Calculated properties

We ran BEEF-vdW on the (110) surface of IrPdSi2 (Pmc21) (9.0 Å film) (remark: doubtful: it includes the strain energy of another functional's geometry) and found that its surface energy is 1.58 J/m^2.